When H2O2 adsorbed on bare Cu(100) (coverage 0.99 per nm², reacted: split into 2 × OH (on Cu), 1 O-O bond opened) is calculated with r2SCAN+rVV10 (remark: this method missed its lab check; other products may be lower), the reactive adsorption energy from the gas (negative if exothermic) is -4.58 eV.
We ran DFT-PBEsol on the band of the antisymmetric C-H stretch of CH3 bonded to N (mixed with the symmetric C-H stretch of CH3 bonded to C; 2 modes per cell) at the reacting site before the step O-Hf(NEtMe)(OH)2* + H2O → O-Hf(OH)3* + HNEtMe (earlier: Hf(NEtMe)4 binds at O-H and loses NEtMe as HNEtMe, then H2O replaces the grafted group's NEtMe with OH, releasing HNEtMe (twice)) on α-cristobalite SiO2(101) with 4.9 single silanols per nm² (1.6 nm² cell) (remark: not checked against measurements) and found that its infrared intensity (per cell, field normal to the surface) is 17 km/mol.
When the gas-phase dissociation VH(vinyl)3 → VH(vinyl)2 + C2H3 is calculated with CCSD(T)//ωB97X-D3(BJ) (remark: not checked against measurements; some of this molecule's thresholds have a large triples correction), the bond dissociation energy at 0 K is 2.38 eV.
When the aqueous cleavage of the Si-B bond of Si(OH)3-BH3⁻ (a cluster model of boron-doped silicon) by F⁻ (dissociative reaction path, 1 M etchant, 3 added explicit waters) is calculated with r2SCAN-D4/SMD//B3LYP-D4 (remark: this method missed its lab check; the change with temperature is unreliable; continuum solvation is poor at so high a charge), the log10 of the Eyring rate per bond in s⁻¹ (80 °C, 1 mol/L of etchant) is -7.7.
When a Zn atom (bonded to 5 O; 3.93 Å from the defect) at interstitial H (charge -1; as H on metal; nearest metals Zn at 1.6 Å, In at 2.1 Å, In at 2.6 Å, In at 3.0 Å and In at 3.4 Å) in amorphous In-Ga-Zn oxide (In:Ga:Zn = 2:1:2) is calculated with HSE06 on r2SCAN geometries (remark: such values missed their lab check; a learned potential made the glass; usually not the lowest form at this charge), the quadrupole coupling C_Q of ⁶⁷Zn is -25.7 MHz.
When a Be-for-Hf substitution (BeHf) in monoclinic hafnium dioxide (#14) (q = -1, S = 1/2, approximately C1 symmetry) is calculated with DFT-HSE06 (remark: this charge is never the stable one), the net spin on all the Be atoms is 0.00 electrons, the net spin on all the Hf atoms is -0.03 electrons and the net spin on all the O atoms is 1.03 electrons.
When a surface N atom (bonded to 2 Si, and to Al of the adsorbate; 0.2 Å below the adsorbate-free surface's top heavy atom) beside intact adsorbed AlEt3 on bare β-Si3N4(0001) (coverage 0.67 per nm²) is calculated with PBEsol ΔSCF on r2SCAN+rVV10 geometries (remark: its lab check passed, but had no case like this; the surface is metastable, as it has a lower form; at best metastable, as a reacted form is lower), the core-level N 1s binding energy (from the vacuum level of the adsorbate-free surface, calibrated to one measured line) is 403.14 eV and the core-level N 1s binding-energy shift (relative to the substrate's own line) is 0.33 eV.
We ran HSE06 on r2SCAN geometries on an O atom (bonded to 3 Ga at 1.85 to 1.95 Å) in amorphous In-Ga-Zn oxide (In:Ga:Zn = 2:3:1) (defect-free, quenched sample 8) (remark: such values missed their lab check; a learned potential made the glass) and found that its quadrupole coupling C_Q of ¹⁷O is 6.55 MHz.
When an O atom (bonded to 1 In and 2 Ga; 3.35 Å from the defect) at an O vacancy (charge 0; the missing O was bonded to 2 In and 1 Ga; nearest metals Ga at 1.6 Å, In at 2.0 Å, In at 2.3 Å, In at 3.6 Å and In at 3.7 Å) in non-crystalline In-Ga oxide of metal composition In:Ga = 1:1 is calculated with DFT-r2SCAN (remark: such values missed their lab check; a learned potential made the glass), the quadrupole coupling C_Q of ¹⁷O is 5.04 MHz and the field-gradient asymmetry η is 0.42.
When the reaction Ga* + F* + Ga(NMe2)3(g) → Ga(NMe2)* + GaF(NMe2)2(g) at a top Ga atom (originally bonded to 6 F) on GaF3(01-12) at its sixfold site (2.01 nm² cell) is calculated with ωB97M-V//r2SCAN+rVV10 (remark: not checked against measurements; a state may be metastable), the reaction energy of the ligand's uptake is -0.55 eV.
When the N–P complex (NO–PSi) in zircon (ZrSiO4) (charge +1, spin 1/2, about Cs symmetry, nucleus: Zr with 7 O at 2.09 to 2.30 Å and 1 N at 2.26 Å, 2.26 Å from the atom with the most spin) is calculated with DD-PBE0 on HSE06 geometries (remark: the isotropic part is numerically unsure by about 3 MHz; the isotropic part lacks core polarization), the isotropic ⁹¹Zr hyperfine coupling a is 11.8 MHz.
We ran PBE0-D3(BJ)/SMD//B3LYP-D4 on the aqueous cleavage of the Ti-O bond of Ti(OH)3-OTi(OH)3 (a cluster model of TiO2) by H2SO4 (3 further explicit waters, etchant at 1 mol/L, its parts already together, a path on which the metal first binds the new group) (remark: this method missed its lab check; no saddle was found, so a constrained structure stands in for it; includes the metal's uptake of water; the metal may hold too few waters; forms with a further bridge, which can be much lower, were left out) and found that its Gibbs energy of the first transition state relative to the separated reactants (Ti-O forms, 25 °C) is -11.8 kJ/mol.
We ran DD-RSH-CAM on a Na-for-Al substitution (NaAl) in zincblende aluminium phosphide (#216) and found that its transition level above valence band (+1/0) is 0.43 eV.
We ran rev-vdW-DF2 on CH2 on the (110) surface of molybdenum precovered with 1.7 C6H6 species per nm² (supercell area of 1.75 nm²) and found that its shortest bond from adsorbate C to surface Mo is 2.19 Å, its shortest bond from adsorbate H to surface Mo is 2.00 Å and its longest C-H bond length within the adsorbate is 1.17 Å.
When a single Ga adatom on W(100) is calculated with transition-state theory on PBEsol with r2SCAN+rVV10's prefactor (remark: the same calculation in r2SCAN+rVV10 missed its lab check on barriers), the rate per path of hopping in the easiest direction (25 °C) is 1.9e-09 s⁻¹, the rate per path of hopping in the easiest direction (100 °C) is 3.9e-05 s⁻¹, the rate per path of hopping in the easiest direction (250 °C) is 3.2 s⁻¹ and the rate per path of hopping in the easiest direction (400 °C) is 1700 s⁻¹.
When the reaction Al(C2H5)3I* → Al(C2H5)2I* + C2H5* on Al/Cu-terminated η2-CuAl(001) (axes b < c < a) is calculated with rev-vdW-DF2, the Al-C distance in the transition state (breaking bond) is 3.13 Å, the magnitude of the transition state's imaginary frequency (rigid slab) is 73 cm-1, the net Bader charge on the adsorbate in the transition state is -0.85 e and the zero-point correction to the forward barrier is -0.03 eV.
We ran DFT-r2SCAN on an O atom (bonded to 2 In and 1 Zn; 3.58 Å from the defect) at an O vacancy (charge 0; the missing O was bonded to 2 In and 1 Zn; nearest metals In at 1.7 Å, In at 2.2 Å, Zn at 2.4 Å, In at 3.0 Å and In at 3.1 Å) in amorphous indium gallium zinc oxide with an atomic ratio of In:Ga:Zn = 2:1:3 (remark: not checked against measurements; a learned potential made the glass; with the core hole its sign may differ) and found that its initial-state O 1s binding-energy shift (relative to its element's mean in the defect-free film) is -0.50 eV and its initial-state O 1s binding-energy shift (relative to the same atom without the defect) is 0.01 eV.
When S hopping between interstitial positions in c-boron nitride (path: the lowest for long-range travel, charge +2) is calculated with DFT-PBEsol (remark: a change of spin could lower the barrier; not checked against measurements), the migration barrier is 4.45 eV.
We ran rev-vdW-DF2 on a 5-atom Sb cluster on monolayer 1T-PtSe2 (unreacted with the surface) (remark: the same calculation in r2SCAN+rVV10 missed its lab check; the flat form isn't level) and found that its energy of the heaped or upright form less the flat-lying form is -0.80 eV.
When a Ga atom (bonded to 5 O at 1.88 to 2.02 Å) (the lower in coupling of 2 such) in amorphous In-Ga oxide (In:Ga = 1:2) (defect-free, quenched sample 5) is calculated with DFT-r2SCAN (remark: such values missed their lab check; a learned potential made the glass), the quadrupole coupling C_Q of ⁷¹Ga is -10.8 MHz and the field-gradient asymmetry η is 0.76.
When the band of the skeletal bend at N bonded to two C and two Ir (mixed with the rock of CH3 bonded to N; the higher in wavenumber of 2 such; one mode per cell) at the reacting site after the step SiMe3* → SiMe2* + Me* (earlier: SiMe3(NMe2) dissociates at its bond to NMe2) on clean Ir(111) surface (1.0 nm² surface cell) is calculated with DFT-PBEsol (remark: not checked against measurements; the product may have lower forms), the infrared intensity (per cell, field normal to the surface) is 0.0 km/mol.
We ran r2SCAN+rVV10//rev-vdW-DF2 on the reaction tmm* → CH2CCH2* + CH2* on Hf/N-terminated HfN(100) (tmm: trimethylenemethane) (remark: the same calculation in rev-vdW-DF2 missed its lab check) and found that its activation barrier from the adsorbed reactant is 1.99 eV.
We ran DFT-PBEsol on an ordered alloy with C substituting for 1 of 8 N atoms in titanium mononitride (#225) (neutral Ti8N7C cell of symmetry Fm-3m, in tension along [100], other stresses relaxed) (remark: not checked against measurements; earlier instabilities weren't tested; the pure host has one before its peak; too small to tell from the k-mesh's error) and found that its change in the ideal tensile strength from the pure host's is -0.3 %.
When an O atom (bonded to 2 In and 2 Zn; 2.90 Å from the defect) at an O vacancy holding two H (charge +2; as one H on metal and a hydroxyl; the missing O was bonded to 1 In and 3 Zn; nearest metals Zn at 1.9 Å, Zn at 2.0 Å, In at 2.2 Å, Zn at 2.2 Å and Zn at 2.8 Å) in non-crystalline In-Zn oxide of metal composition In:Zn = 1:2 is calculated with DFT-r2SCAN (remark: such values missed their lab check; a learned potential made the glass; the sign means little, as η is near 1), the quadrupole coupling C_Q of ¹⁷O is -2.51 MHz and the field-gradient asymmetry η is 0.91.